First-principles data

clean (111) surface of copper, reaction Hf(NMe2)4 → Hf(NMe2)3* + NMe2* (Hf(NMe2)4 = tetrakis(dimethylamido)hafnium) at a full inhibitor layer of butanethiol (bound by BuSH → C4H9S* + ½ H2; 6.1 per nm²), in-plane cell area 1.48 nm², pressure of the gas 10 Pa
functional: transition-state theory on optB88-vdW//r2SCAN+rVV10
remark: not checked against measurements; a surface atom is drawn up, over an unknown barrier; from a constrained structure, not a true saddle; its electronic state is in doubt; the final products' energy is unknown; with estimated vibrations
log10 of the net rate per site in s⁻¹, ignoring competing reactions (150 °C): -42.1
log10 of the net rate per site in s⁻¹, ignoring competing reactions (250 °C): -35.1
log10 of the net rate per site in s⁻¹, ignoring competing reactions (350 °C): -30.3

amorphous Al2O3 with 7.2 OH per nm², reaction [C6H6N]* + Mo(CO)6 → [C6H6N]Mo(CO)5* + CO at a full inhibitor layer of aniline (bound by aniline + OH* → C6H6N* + H2O; 4.5 per nm²), 1.11 nm² cell, gas at 10 Pa
functional: transition-state theory on r2SCAN+rVV10
remark: not checked against measurements; from a constrained structure, not a true saddle; one patch of a glass that a learned potential made; the final products' energy is unknown; the slab has a lower form; with estimated vibrations
log10 of the net rate per site in s⁻¹, ignoring competing reactions (150 °C): -70.1
log10 of the net rate per site in s⁻¹, ignoring competing reactions (250 °C): -56.8
log10 of the net rate per site in s⁻¹, ignoring competing reactions (350 °C): -47.7

amorphous SiO₂ surface with an OH density of 4.1 nm⁻², reaction O-H* + TaCl5 → O-TaCl4* + HCl at a full inhibitor layer of (dimethylamino)trimethylsilane (bound by SiMe3(NMe2) + H* → SiC3H9* + C2H7N; 2.8 per nm²), in-plane cell area 1.45 nm², pressure of the gas 10 Pa
functional: transition-state theory on ωB97M-V//r2SCAN+rVV10
remark: not checked against measurements; one patch of a glass that a learned potential made; the slab has a lower form; with estimated vibrations
log10 of the net rate per site in s⁻¹, ignoring competing reactions (250 °C): -11.5
log10 of the net rate per site in s⁻¹, ignoring competing reactions (400 °C): -8.7
log10 of the net rate per site in s⁻¹, ignoring competing reactions (550 °C): -6.8

clean (0001) surface of ruthenium, reaction [CHO2]* + HfCl4 → Cl* + [CHO2]HfCl3* at a full inhibitor layer of HCOOH (bound by HCOOH → CHO2* + ½ H2; 7.6 per nm²), in-plane cell area 1.57 nm², pressure of the gas 10 Pa
functional: transition-state theory on optB88-vdW//r2SCAN+rVV10
remark: not checked against measurements; from a constrained structure, not a true saddle; the product can fall back, so it assumes a further step that takes 1 s; the top may be a constrained point on the way into the layer; with estimated vibrations
log10 of the net rate per site in s⁻¹, ignoring competing reactions (150 °C): -0.2
log10 of the net rate per site in s⁻¹, ignoring competing reactions (250 °C): -2.6
log10 of the net rate per site in s⁻¹, ignoring competing reactions (350 °C): -4.3

a-Si₃N₄ with 4.3 NH₂/nm² and 4.3 NH/nm², reaction N-H* + AlCl3 → N-AlCl2* + HCl, in-plane cell area 1.16 nm², pressure of the gas 10 Pa
functional: transition-state theory on r2SCAN+rVV10
remark: this method missed its lab check on sticking probabilities; its edge-sharing tetrahedra may be unusually reactive; one patch of a glass that a learned potential made; the adsorbed by-product has given its proton to another atom; the slab has a lower form
log10 of the net rate per site in s⁻¹, ignoring competing reactions (150 °C): -1.7
log10 of the net rate per site in s⁻¹, ignoring competing reactions (250 °C): 1.3
log10 of the net rate per site in s⁻¹, ignoring competing reactions (350 °C): 3.2
log10 of the net rate per site in s⁻¹, ignoring competing reactions (450 °C): 4.0

amorphous HfO₂ surface with an OH density of 6.7 nm⁻², reaction O-[C8H11O2Si]* + Hf(NMe2)4 → O-Hf(NMe2)3* + [C8H11O2Si]NMe2* (Hf(NMe2)4 = tetrakis(dimethylamido)hafnium) at a full inhibitor layer of trimethoxy(phenyl)silane (bound by SiPh(OMe)3 + H* → SiC8H11O2* + CH4O; 2.5 per nm²), in-plane cell area 1.19 nm², pressure of the gas 10 Pa
functional: transition-state theory on HSE06-D3(BJ)//r2SCAN+rVV10
remark: not checked against measurements; from a constrained structure, not a true saddle; one patch of a glass that a learned potential made; the final products' energy is unknown; with estimated vibrations
log10 of the net rate per site in s⁻¹, ignoring competing reactions (150 °C): -54.9
log10 of the net rate per site in s⁻¹, ignoring competing reactions (250 °C): -45.9
log10 of the net rate per site in s⁻¹, ignoring competing reactions (350 °C): -39.7

TiN(111), with a full layer of O in the places of the next N, and H on one O in three, carrying the product of O-H* + RuCp2 → O-Ru(C5H5)* + CpH, reaction Ru(C5H5)* + H2 → RuH(C5H5)* + H* (with that H on an atom that held the fragment), in-plane cell area 0.93 nm², pressure of the gas 10 Pa
functional: transition-state theory on rev-vdW-DF2//r2SCAN+rVV10
remark: not checked against measurements; the product can fall back, so it assumes a further step that takes 1 s
log10 of the net rate per site in s⁻¹, ignoring competing reactions (150 °C): -17.4
log10 of the net rate per site in s⁻¹, ignoring competing reactions (250 °C): -16.1
log10 of the net rate per site in s⁻¹, ignoring competing reactions (350 °C): -15.3
log10 of the net rate per site in s⁻¹, ignoring competing reactions (450 °C): -14.7

clean (110) surface of tungsten, reaction HfCp2Me2 → Hf(C5H5)2Me* + Me* (HfCp2Me2 = bis(cyclopentadienyl)dimethylhafnium) at a full inhibitor layer of butanal (bound by butanal → C4H7O* + ½ H2; 4.0 per nm²), less one molecule per cell,, in-plane cell area 1.48 nm², pressure of the gas 10 Pa
functional: transition-state theory on r2SCAN+rVV10
remark: not checked against measurements; a higher saddle may lie on the way; from a constrained structure, not a true saddle; other bonds change too; the inhibitors move aside, over an unknown barrier; the top may be a constrained point on the way into the layer; with estimated vibrations
log10 of the net rate per site in s⁻¹, ignoring competing reactions (150 °C): 1.4
log10 of the net rate per site in s⁻¹, ignoring competing reactions (250 °C): 0.7
log10 of the net rate per site in s⁻¹, ignoring competing reactions (350 °C): 0.3

clean (110) surface of molybdenum, reaction [C6H5O]* + MoO2Cl2 → Cl* + [C6H5O]MoO2Cl* at a full inhibitor layer of phenol (bound by phenol → C6H5O* + ½ H2; 2.6 per nm²), in-plane cell area 1.54 nm², pressure of the gas 10 Pa
functional: transition-state theory on r2SCAN+rVV10
remark: not checked against measurements; from a constrained structure, not a true saddle; the product can fall back, so it assumes a further step that takes 1 s; the top may be a constrained point on the way into the layer; with estimated vibrations
log10 of the net rate per site in s⁻¹, ignoring competing reactions (250 °C): -14.5
log10 of the net rate per site in s⁻¹, ignoring competing reactions (400 °C): -14.5
log10 of the net rate per site in s⁻¹, ignoring competing reactions (550 °C): -14.4